DFT results

[PBEsol+DMFT] orthorhombic Cr4FeAl6 in Immm (remark: not the ground state): largest lasting moment of a d shell in the paramagnet = 2.549 μB, largest instantaneous moment of a d shell = 3.041 μB
[DFT (r2SCAN)] triclinic Pb4Sn2Se3Te3 in P1: lattice constant a = 4.457 Å, lattice constant b = 7.829 Å, lattice constant c = 11.84 Å
[hybrid DFT (HSE06)] monoclinic TaIrO4 in C2/m, (100) surface, thickness t = 11.9 Å: surface energy = 1.57 J/m²
[HSEsol] Ba2Au3 in R-3m: density of states within about 0.2 eV of the Fermi level = 0.468 states/eV per atom
[hybrid DFT (HSE06)] monoclinic Cd5S3Se2 in C2, neutral S-site vacancy (site 2 of 2), calculated in a cell of 30 atoms: computed widest gap near the Fermi level = 2.095 eV, computed gap between filled and empty levels = 2.095 eV
[PET-OMat-S (machine-learned potential)] tetragonal Mg4Zr5 in I4/mmm, (100) surface, thickness t = 4.7 Å: surface energy = 1.34 J/m²
[DFT (LDA)] rhombohedral Ca2NBr in R-3m, (11-20) surface, thickness t = 5.5 Å: computed smallest direct gap = 0.579 eV
[DFT (r2SCAN)] hexagonal Ca3Sn in P63/mmc, neutral Sn self-interstitial, 24-site supercell, μ_Sn at the Sn-rich limit: formation energy = -0.39 eV
[r²SCAN+D3(BJ)] monoclinic Ga2TeS4 in C2/m: mean distance from Te to its nearest neighbour = 2.691 Å, mean distance from S to its nearest neighbour = 2.275 Å
[DFT (r2SCAN)] Co4PdPt3 in Cm: density of states within about 0.4 eV of the Fermi level = 0.772 states/eV per atom, spin polarisation near the Fermi level = -68.57 %, largest spin moment on one atom = 2.135 μB
[r²SCAN+SOC] triclinic Pt2Au2Cu3 in P-1, (100) surface, thickness t = 8.1 Å (remark: doubtful: it includes the strain energy of another functional's geometry): surface energy = 1.62 J/m²
[rVV10] AgCuS6 in C2/m, sheet, 2 layers: work function = 5.18 eV
[hybrid DFT (HSE06)] Sc5Sb4Se in Immm, (001) surface, 10.1 Å film: computed band gap = 0.00 eV
[TASK] Heusler MnCo2Si in Fm-3m, In substituting for Co, 25% In: density of states within about 0.4 eV of the Fermi level = 0.454 states/eV per atom, spin polarisation near the Fermi level = -8.57 %, net spin moment of the cell = 9.261 μB, largest spin moment on one atom = 3.818 μB
[DFT (PBEsol)] rhombohedral Cd2Zn3S2Te3 in R3m, (11-20) surface, thickness t = 8.4 Å: electron affinity = 3.86 eV
[DFT (LDA)] trigonal TlCdAsBr6 in P312: hole mass (harmonic mean over directions) = 1.565 m_e